ordered Mg0.5Cd0.5S0.5Se0.5 (space group No. 156), Cu at the Mg position, 1-in-9 replacement by PBEsol+D3(BJ) (remark: doubtful: it includes the strain energy of another functional's geometry) → energy of substitution 3.5 eV
RbLi2H3 (space group P-3m1), Mg substituting for Li, 1 in 8 by DFT-PBEsol (remark: doubtful: it includes the strain energy of another functional's geometry) → energy of substitution 0.8 eV